TiCo6Al5 (Cmmm), neutral point defect Vac_{Al} (site 2 of 3), 36-atom cell; GGA-PBEsol; density of states within about 0.4 eV of the Fermi energy: 0.489 states/eV per atom
YScAu2Ge2 (P3m1); rev-vdW-DF2 (remark: doubtful: the average over energy may be far from the value at the Fermi level itself, and can even change the other way); density of states within about 0.4 eV of the Fermi energy: 0.418 states/eV per atom
Ir2ZnGa (Fm-3m); optB88-vdW (remark: doubtful); density of states within about 0.4 eV of the Fermi energy: 0.306 states/eV per atom
WMo9Ge4Si2 (P1); HSE; density of states within about 0.4 eV of the Fermi energy: 0.463 states/eV per atom